| Crystal | Space group | Case | Theory | Remark | Defect formation energy E^f for a mid-gap Fermi level [eV] |
|---|---|---|---|---|---|
| ferroelectric orthorhombic HfO2 | - | substitutional aluminum impurity at the hafnium site, under the most favorable growth conditions for the defect | r2SCAN with HSE06 band edges | further charges may be stable | 0.77 |
| zircon-type LuVO4 | I41/amd | Cl on O's site, in the growth that favours it most | r2SCAN with HSE06 band edges | further charges may be stable | 1.06 |
| barite (BaSO4) | - | substitutional sodium impurity at the barium site, under the most favorable growth conditions for the defect | r2SCAN with HSE06 band edges | further charges may be stable | -1.02 |
| ZrBaN2 | No. 129 | substitutional vanadium impurity at the zirconium site, under the most favorable growth conditions for the defect | r2SCAN with HSE06 band edges | further charges may be stable | 0.61 |